amorphous In-Ga-Zn oxide (In:Ga:Zn = 4:1:1), In atom (bonded to 6 O; 3.29 Å from the defect) at an O vacancy with one H 4.1 Å away (charge -1; as H on metal; the missing O was bonded to 3 In and 1 Ga; the metals nearest to the vacant site are In at 1.6 Å, In at 1.7 Å, In at 2.5 Å, In at 3.3 Å and In at 3.4 Å) | r2SCAN (remark: not checked against measurements; a learned potential made the glass; it may ionize in a larger cell; metals trap two of the electrons, and in HSE06 such forms are almost never as stable as charge +1; without the cell's charged background, about 0.2 eV higher per unit of positive charge; with the core hole its sign may differ) | initial-state In 1s core-level shift (CLS) from the mean In binding energy in the defect-free film 0.03 eV | initial-state In 1s core-level binding energy shift relative to the same atom in the defect-free structure -0.40 eV
amorphous In-Ga oxide (In:Ga = 3:1), In atom (bonded to 6 O; 3.63 Å from the defect) at interstitial H (charge -1; as H on metal; nearest metals Ga at 1.7 Å, In at 2.3 Å, Ga at 2.9 Å, Ga at 3.2 Å and In at 3.3 Å) | r2SCAN (remark: not checked against measurements; a learned potential made the glass; usually not the lowest form at this charge; without the cell's charged background, about 0.2 eV higher per unit of positive charge; with the core hole its sign may differ) | initial-state In 1s core-level shift (CLS) from the mean In binding energy in the defect-free film -0.21 eV | initial-state In 1s core-level binding energy shift relative to the same atom in the defect-free structure -0.13 eV
a-InGaZnO (In:Ga:Zn = 2:3:1), In atom (bonded to 6 O; 3.29 Å from the defect) at interstitial H (charge -1; as H on metal; nearest metals Zn at 1.7 Å, Ga at 2.0 Å, In at 2.2 Å, In at 2.3 Å and Zn at 2.9 Å) | r2SCAN (remark: not checked against measurements; a learned potential made the glass; usually not the lowest form at this charge; without the cell's charged background, about 0.2 eV higher per unit of positive charge; with the core hole its sign may differ) | initial-state In 1s core-level shift (CLS) from the mean In binding energy in the defect-free film -0.37 eV | initial-state In 1s core-level binding energy shift relative to the same atom in the defect-free structure -0.13 eV
non-crystalline In-Zn oxide of metal composition In:Zn = 1:5, In atom (neighbours O at 2.13, 2.14, 2.17, 2.18, 2.19 and 2.23 Å; nearest metal Zn at 2.87 Å), defect-free, melt-quenched sample 3 | r2SCAN (remark: not checked against measurements; a learned potential made the glass) | initial-state In 1s core-level shift (CLS) from the mean In binding energy in the defect-free film -0.54 eV
non-crystalline In-Zn oxide of metal composition In:Zn = 1:3, In atom (bonded to 5 O; 2.98 Å from the defect) at interstitial H (charge -1; as H on metal; nearest metals Zn at 1.6 Å, Zn at 1.7 Å, In at 3.0 Å, Zn at 3.0 Å and In at 3.1 Å) | r2SCAN (remark: not checked against measurements; a learned potential made the glass; the structure isn't a minimum in HSE06; usually not the lowest form at this charge; without the cell's charged background, about 0.2 eV higher per unit of positive charge; with the core hole its sign may differ) | initial-state In 1s core-level shift (CLS) from the mean In binding energy in the defect-free film -0.36 eV | initial-state In 1s core-level binding energy shift relative to the same atom in the defect-free structure -0.02 eV
amorphous In-Ga-Zn oxide (In:Ga:Zn = 10:1:1), In atom (bonded to 5 O; 3.65 Å from the defect) at an O vacancy (charge 0; the missing O was bonded to 2 In, 1 Ga and 1 Zn; nearest metals In at 1.4 Å, Ga at 1.7 Å, In at 2.5 Å, Zn at 2.6 Å and In at 3.5 Å) | r2SCAN (remark: not checked against measurements; a learned potential made the glass; with the core hole its sign may differ) | initial-state In 1s core-level shift (CLS) from the mean In binding energy in the defect-free film 0.48 eV | initial-state In 1s core-level binding energy shift relative to the same atom in the defect-free structure -0.08 eV
amorphous In-Zn oxide (In:Zn = 1:1), In atom (bonded to 6 O; 3.65 Å from the defect) at an O vacancy (charge 0; the missing O was bonded to 2 In and 2 Zn; nearest metals Zn at 1.7 Å, In at 1.8 Å, In at 2.1 Å, Zn at 2.3 Å and Zn at 3.0 Å) | r2SCAN (remark: not checked against measurements; a learned potential made the glass; with the core hole its sign may differ) | initial-state In 1s core-level shift (CLS) from the mean In binding energy in the defect-free film -0.25 eV | initial-state In 1s core-level binding energy shift relative to the same atom in the defect-free structure 0.04 eV
a-InGaZnO (In:Ga:Zn = 3:1:1), In atom (bonded to 6 O; 3.36 Å from the defect) at an O vacancy holding two H (charge +2; as one H on metal and a hydroxyl; the missing O was bonded to 1 In and 2 Ga; nearest metals Ga at 1.9 Å, Ga at 2.2 Å, In at 2.8 Å, In at 3.4 Å and In at 3.5 Å) | r2SCAN (remark: not checked against measurements; a learned potential made the glass; without the cell's charged background, about 0.2 eV higher per unit of positive charge; with the core hole its sign may differ) | initial-state In 1s core-level shift (CLS) from the mean In binding energy in the defect-free film 0.14 eV | initial-state In 1s core-level binding energy shift relative to the same atom in the defect-free structure 0.18 eV
glassy In$_{2}$O$_{3}$, In atom (bonded to 6 O; 2.69 Å from the defect) at interstitial H (charge -1; as a hydroxyl; nearest metals In at 2.6 Å, In at 2.7 Å, In at 2.7 Å, In at 2.9 Å and In at 3.5 Å) | r2SCAN (remark: not checked against measurements; a learned potential made the glass; it may ionize in a larger cell; metals trap two of the electrons, and in HSE06 such forms are almost never as stable as charge +1; includes a lasting rearrangement of the glass; without the cell's charged background, about 0.2 eV higher per unit of positive charge; with the core hole its sign may differ) | initial-state In 1s core-level shift (CLS) from the mean In binding energy in the defect-free film 0.33 eV | initial-state In 1s core-level binding energy shift relative to the same atom in the defect-free structure 0.26 eV
non-crystalline In-Zn oxide of metal composition In:Zn = 5:1, In atom (bonded to 6 O; 3.83 Å from the defect) at an O vacancy (charge +2; the missing O was bonded to 2 In and 2 Zn; nearest metals Zn at 2.3 Å, In at 2.4 Å, In at 2.4 Å, Zn at 2.7 Å and In at 3.8 Å) | r2SCAN (remark: not checked against measurements; a learned potential made the glass; without the cell's charged background, about 0.2 eV higher per unit of positive charge; with the core hole its sign may differ) | initial-state In 1s core-level shift (CLS) from the mean In binding energy in the defect-free film 0.07 eV | initial-state In 1s core-level binding energy shift relative to the same atom in the defect-free structure 0.07 eV
a-InGaZnO (In:Ga:Zn = 5:1:6), In atom (bonded to 5 O; 3.20 Å from the defect) at interstitial H (charge -1; as a hydroxyl; nearest metals Zn at 2.3 Å, Zn at 2.4 Å, Zn at 2.5 Å, In at 2.5 Å and Zn at 2.8 Å) | r2SCAN (remark: not checked against measurements; a learned potential made the glass; it may ionize in a larger cell; metals trap two of the electrons, and in HSE06 such forms are almost never as stable as charge +1; without the cell's charged background, about 0.2 eV higher per unit of positive charge; with the core hole its sign may differ) | initial-state In 1s core-level shift (CLS) from the mean In binding energy in the defect-free film -0.09 eV | initial-state In 1s core-level binding energy shift relative to the same atom in the defect-free structure 0.05 eV
non-crystalline In-Zn oxide of metal composition In:Zn = 2:1, In atom (bonded to 5 O; 3.91 Å from the defect) at interstitial H (charge -1; as H on metal; nearest metals Zn at 1.7 Å, In at 1.9 Å, Zn at 2.8 Å, Zn at 3.0 Å and Zn at 3.4 Å) | r2SCAN (remark: not checked against measurements; a learned potential made the glass; usually not the lowest form at this charge; includes a lasting rearrangement of the glass; without the cell's charged background, about 0.2 eV higher per unit of positive charge; with the core hole its sign may differ) | initial-state In 1s core-level shift (CLS) from the mean In binding energy in the defect-free film 0.10 eV | initial-state In 1s core-level binding energy shift relative to the same atom in the defect-free structure -0.26 eV
non-crystalline In-Ga oxide of metal composition In:Ga = 2:1, In atom (bonded to 5 O; 2.97 Å from the defect) at an O vacancy with one H 4.4 Å away (charge +1; as H on metal; the missing O was bonded to 1 In and 2 Ga; the metals nearest to the vacant site are Ga at 2.1 Å, Ga at 2.5 Å, In at 2.7 Å, In at 3.1 Å and Ga at 3.2 Å) | r2SCAN (remark: not checked against measurements; a learned potential made the glass; without the cell's charged background, about 0.2 eV higher per unit of positive charge; with the core hole its sign may differ) | initial-state In 1s core-level shift (CLS) from the mean In binding energy in the defect-free film -0.17 eV | initial-state In 1s core-level binding energy shift relative to the same atom in the defect-free structure -0.04 eV
non-crystalline In-Ga oxide of metal composition In:Ga = 1:2, In atom (bonded to 5 O; 3.16 Å from the defect) at interstitial H (charge -1; as H on metal; nearest metals Ga at 1.6 Å, Ga at 1.8 Å, Ga at 2.9 Å, Ga at 3.1 Å and In at 3.2 Å) | r2SCAN (remark: not checked against measurements; a learned potential made the glass; usually not the lowest form at this charge; includes a lasting rearrangement of the glass; without the cell's charged background, about 0.2 eV higher per unit of positive charge; with the core hole its sign may differ) | initial-state In 1s core-level shift (CLS) from the mean In binding energy in the defect-free film 0.43 eV | initial-state In 1s core-level binding energy shift relative to the same atom in the defect-free structure -0.03 eV
a-InGaZnO (In:Ga:Zn = 3:1:2), In atom (bonded to 6 O; 3.62 Å from the defect) at interstitial H (charge -1; as a hydroxyl; nearest metals Zn at 2.4 Å, Zn at 2.5 Å, Ga at 2.9 Å, Ga at 3.2 Å and In at 3.3 Å) | r2SCAN (remark: not checked against measurements; a learned potential made the glass; it may ionize in a larger cell; metals trap two of the electrons, and in HSE06 such forms are almost never as stable as charge +1; includes a lasting rearrangement of the glass; without the cell's charged background, about 0.2 eV higher per unit of positive charge; with the core hole its sign may differ) | initial-state In 1s core-level shift (CLS) from the mean In binding energy in the defect-free film -0.55 eV | initial-state In 1s core-level binding energy shift relative to the same atom in the defect-free structure -0.08 eV
non-crystalline In-Ga oxide of metal composition In:Ga = 1:1, In atom (neighbours O at 2.04, 2.14, 2.17 and 2.51 Å; H at 1.73 Å; nearest metal Ga at 3.22 Å; 1.73 Å from the defect) at an O vacancy holding two H (charge 0; as two H on metals; the missing O was bonded to 2 In and 1 Ga; nearest metals Ga at 1.7 Å, In at 2.2 Å, In at 2.2 Å, In at 3.6 Å and Ga at 3.7 Å) | r2SCAN (remark: not checked against measurements; a learned potential made the glass; with the core hole its sign may differ) | initial-state In 1s core-level shift (CLS) from the mean In binding energy in the defect-free film 0.07 eV | initial-state In 1s core-level binding energy shift relative to the same atom in the defect-free structure -0.21 eV